Calculated properties

amorphous 2:3:1 indium-gallium-zinc oxide, In atom (neighbours O at 2.08, 2.10 and 2.11 Å; H at 1.77 and 2.19 Å; nearest metal Ga at 3.19 Å; 1.77 Å from the defect) at an O vacancy holding two H (charge 0; as two H on metals; the missing O was bonded to 1 In and 2 Ga; nearest metals In at 1.9 Å, Ga at 2.0 Å, Ga at 2.5 Å, Ga at 3.2 Å and Ga at 3.6 Å) by LAK ΔSCF on r²SCAN geometries (remark: not checked against measurements; a learned potential made the glass; includes a lasting rearrangement of the glass) => In 3d BE shift vs. mean In BE of the defect-free film 0.04 eV
indium gallium oxide (amorphous, 1 In per 2 Ga), In atom (with a share of the trapped electrons; neighbours O at 2.12, 2.14, 2.20 and 2.27 Å; nearest metal In at 2.78 Å; 6.19 Å from the defect) at interstitial H (charge -1; as a hydroxyl; nearest metals Ga at 2.3 Å, Ga at 2.5 Å, Ga at 2.5 Å, Ga at 2.6 Å and In at 3.0 Å) by HSE06 ΔSCF on r²SCAN geometries (remark: not checked against measurements; a learned potential made the glass; metals trap two of the electrons, and in HSE06 such forms are almost never as stable as charge +1; includes a lasting rearrangement of the glass; without the cell's charged background, about 0.2 eV higher per unit of positive charge) => In 3d BE shift vs. mean In BE of the defect-free film -0.62 eV
indium gallium oxide (amorphous, 2 In per 1 Ga), In atom (neighbours O at 2.07, 2.07, 2.07, 2.11 and 2.34 Å; nearest metal Ga at 3.09 Å), defect-free, quenched sample 6 by HSE06 ΔSCF on r²SCAN geometries (remark: not checked against measurements; a learned potential made the glass) => In 3d BE shift vs. mean In BE of the defect-free film 0.00 eV
amorphous In2O3, In atom (with a share of the trapped electrons; neighbours O at 2.15, 2.15, 2.18, 2.21 and 2.45 Å; nearest metal In at 2.86 Å; 2.67 Å from the defect) at interstitial H (charge -1; as a hydroxyl; nearest metals In at 2.4 Å, In at 2.5 Å, In at 2.7 Å, In at 2.9 Å and In at 2.9 Å) by r²SCAN ΔSCF (remark: not checked against measurements; a learned potential made the glass; it may ionize in a larger cell; metals trap two of the electrons, and in HSE06 such forms are almost never as stable as charge +1; includes a lasting rearrangement of the glass; without the cell's charged background, about 0.2 eV higher per unit of positive charge) => In 3d BE shift vs. mean In BE of the defect-free film -0.73 eV
amorphous 1:1:4 indium-gallium-zinc oxide, In atom (with a share of the trapped electrons; neighbours O at 2.07, 2.18, 2.41, 2.46 and 2.55 Å; nearest metal In at 2.94 Å; 3.82 Å from the defect) at interstitial H (charge -1; as a hydroxyl; nearest metals Zn at 2.5 Å, Zn at 2.5 Å, Zn at 2.5 Å, Zn at 2.8 Å and Ga at 3.2 Å) by r²SCAN ΔSCF (remark: not checked against measurements; a learned potential made the glass; it may ionize in a larger cell; metals trap two of the electrons, and in HSE06 such forms are almost never as stable as charge +1; without the cell's charged background, about 0.2 eV higher per unit of positive charge) => In 3d BE shift vs. mean In BE of the defect-free film -0.66 eV
indium gallium oxide (amorphous, 1 In per 5 Ga), In atom (with a share of the trapped electrons; neighbours O at 2.09, 2.11, 2.25 and 2.33 Å; nearest metal Ga at 2.63 Å; 2.56 Å from the defect) at interstitial H (charge -1; as a hydroxyl; nearest metals Ga at 2.4 Å, In at 2.6 Å, Ga at 2.6 Å, Ga at 2.9 Å and In at 3.2 Å) by r²SCAN ΔSCF (remark: not checked against measurements; a learned potential made the glass; metals trap two of the electrons, and in HSE06 such forms are almost never as stable as charge +1; includes a lasting rearrangement of the glass; without the cell's charged background, about 0.2 eV higher per unit of positive charge) => In 3d BE shift vs. mean In BE of the defect-free film -0.43 eV
indium zinc oxide (amorphous, 1 In per 1 Zn), In atom (with a share of the trapped electrons; neighbours O at 2.23, 2.27, 2.29 and 2.31 Å; nearest metal Zn at 2.93 Å; 1.93 Å from the defect) at an O vacancy with one H 2.3 Å away (charge -1; as H on metal; the missing O was bonded to 1 In and 3 Zn; the metals nearest to the vacant site are In at 1.9 Å, Zn at 2.0 Å, Zn at 2.2 Å, Zn at 2.2 Å and In at 3.0 Å) by LAK ΔSCF on r²SCAN geometries (remark: not checked against measurements; a learned potential made the glass; it may ionize in a larger cell; metals trap two of the electrons, and in HSE06 such forms are almost never as stable as charge +1; without the cell's charged background, about 0.2 eV higher per unit of positive charge) => In 3d BE shift vs. mean In BE of the defect-free film -0.55 eV
amorphous In-Ga-Zn oxide (In:Ga:Zn = 10:1:1), In atom (neighbours O at 2.05, 2.13, 2.15, 2.28 and 2.29 Å; H at 1.92 Å; nearest metal In at 3.19 Å; 1.92 Å from the defect) at interstitial H (charge -1; as H on metal; nearest metals In at 1.9 Å, In at 2.1 Å, Ga at 2.3 Å, Ga at 2.6 Å and In at 2.8 Å) by HSE06 ΔSCF on r²SCAN geometries (remark: not checked against measurements; a learned potential made the glass; usually not the lowest form at this charge; without the cell's charged background, about 0.2 eV higher per unit of positive charge) => In 3d BE shift vs. mean In BE of the defect-free film -0.42 eV
a-HfO2 on a-InGaZnO4, In atom (bonded to 5 O at 2.03 to 2.29 Å; 2.7 Å from the defect's centre; 1.3 Å into the amorphous InGaZnO4 from the interface) at an O vacancy (charge +2; 2.4 Å into the amorphous InGaZnO4 from the interface) in a stack by HSE06 ΔSCF (remark: atoms' shifts narrowly missed their lab check; one small model of the interface; includes a wider rearrangement of the stack; atoms move off their sites) => In 3d binding energy shift relative to the average inside the defect-free amorphous InGaZnO4 0.29 eV
amorphous In-Ga-Zn oxide (In:Ga:Zn = 4:1:1), In atom (with a share of the trapped electrons; neighbours O at 2.10, 2.12, 2.21 and 2.25 Å; H at 2.35 Å; nearest metal In at 2.99 Å; 1.93 Å from the defect) at an O vacancy with one H 2.5 Å away (charge -1; as H on metal; the missing O was bonded to 4 In; the metals nearest to the vacant site are In at 1.9 Å, In at 2.0 Å, In at 2.0 Å, In at 2.4 Å and In at 3.7 Å) by HSE06 ΔSCF on r²SCAN geometries (remark: not checked against measurements; a learned potential made the glass; the structure isn't a minimum in HSE06; it may ionize in a larger cell; metals trap two of the electrons, and in HSE06 such forms are almost never as stable as charge +1; includes a lasting rearrangement of the glass; without the cell's charged background, about 0.2 eV higher per unit of positive charge) => In 3d BE shift vs. mean In BE of the defect-free film -0.11 eV
indium gallium oxide (amorphous, 1 In per 1 Ga), In atom (with a share of the trapped electrons; neighbours O at 2.17, 2.18, 2.18 and 2.24 Å; nearest metal Ga at 3.09 Å; 1.96 Å from the defect) at an O vacancy (charge 0; the missing O was bonded to 3 In and 1 Ga; nearest metals Ga at 1.5 Å, In at 2.0 Å, In at 2.4 Å, In at 2.5 Å and Ga at 3.5 Å) by r²SCAN ΔSCF (remark: not checked against measurements; a learned potential made the glass) => In 3d BE shift vs. mean In BE of the defect-free film -0.34 eV
indium zinc oxide (amorphous, 2 In per 1 Zn), In atom (neighbours O at 2.05, 2.12, 2.15 and 2.22 Å; H at 1.89 Å; nearest metal In at 3.13 Å; 1.89 Å from the defect) at an O vacancy holding one H (charge +1; as H on metal; the missing O was bonded to 3 In and 1 Zn; nearest metals In at 2.0 Å, Zn at 2.2 Å, In at 2.2 Å, In at 2.7 Å and Zn at 3.3 Å) by r²SCAN ΔSCF (remark: not checked against measurements; a learned potential made the glass; without the cell's charged background, about 0.2 eV higher per unit of positive charge) => In 3d BE shift vs. mean In BE of the defect-free film 0.09 eV
amorphous In-Ga oxide (In:Ga = 3:1), metal with a share of the trapped electrons at an O vacancy (charge 0) by HSE06 ΔSCF on r²SCAN geometries (remark: not checked against measurements; a learned potential made the glass; most sites may ionize in a larger cell; some sites aren't minima in HSE06; some sites include a lasting rearrangement of the glass) => In 3d binding energy minus its mean value in the defect-free film (averaged over 36 In sites) -0.39 eV, min. ΔBE(In 3d) (36 In sites, vs. mean In BE of the defect-free film) -0.77 eV, shift in In 3d core-electron binding energy (ΔCEBE) from the In average of the film without defects, maximum of 36 indium sites 0.15 eV, 1σ spread of the In 3d core-level binding-energy shift over 36 sites where that atom is In 0.21 eV, In 3d BE shift vs. the defect-free film's In mean (average of the 5 sites with 3 O as bonded neighbors) -0.32 eV, In 3d BE shift vs. the defect-free film's In mean (average of the 17 sites with 4 O as bonded neighbors) -0.41 eV
amorphous 5:1:6 indium-gallium-zinc oxide, In atom (with a share of the trapped electrons; neighbours O at 2.14, 2.20, 2.24 and 2.36 Å; H at 2.03 Å; nearest metal In at 2.89 Å; 1.85 Å from the defect) at an O vacancy with one H 2.6 Å away (charge -1; as H on metal; the missing O was bonded to 2 In and 2 Zn; the metals nearest to the vacant site are In at 1.6 Å, In at 1.9 Å, Zn at 2.6 Å, Zn at 2.7 Å and Zn at 2.9 Å) by r²SCAN ΔSCF (remark: not checked against measurements; a learned potential made the glass; it may ionize in a larger cell; metals trap two of the electrons, and in HSE06 such forms are almost never as stable as charge +1; without the cell's charged background, about 0.2 eV higher per unit of positive charge) => In 3d BE shift vs. mean In BE of the defect-free film -0.31 eV
amorphous In-Ga-Zn oxide (In:Ga:Zn = 1:3:2), In atom (neighbours O at 2.03, 2.14, 2.16, 2.23 and 2.24 Å; nearest metal Ga at 2.95 Å; 2.18 Å from the defect) at an O vacancy (charge +2; the missing O was bonded to 2 In and 1 Ga; nearest metals In at 2.2 Å, Ga at 2.8 Å, In at 3.0 Å, Zn at 3.2 Å and Ga at 3.3 Å) by LAK ΔSCF on r²SCAN geometries (remark: not checked against measurements; a learned potential made the glass; without the cell's charged background, about 0.2 eV higher per unit of positive charge) => In 3d BE shift vs. mean In BE of the defect-free film 0.66 eV
amorphous 3:2:1 indium-gallium-zinc oxide, In atom (with a share of the trapped electrons; neighbours O at 2.05, 2.23, 2.25 and 2.27 Å; nearest metal Ga at 2.84 Å; 1.78 Å from the defect) at an O vacancy with one H 2.0 Å away (charge -1; as H on metal; the missing O was bonded to 3 In and 1 Ga; the metals nearest to the vacant site are Ga at 1.8 Å, In at 1.8 Å, In at 2.2 Å, In at 2.4 Å and Ga at 3.8 Å) by LAK ΔSCF on r²SCAN geometries (remark: not checked against measurements; a learned potential made the glass; it may ionize in a larger cell; metals trap two of the electrons, and in HSE06 such forms are almost never as stable as charge +1; without the cell's charged background, about 0.2 eV higher per unit of positive charge) => In 3d BE shift vs. mean In BE of the defect-free film -0.73 eV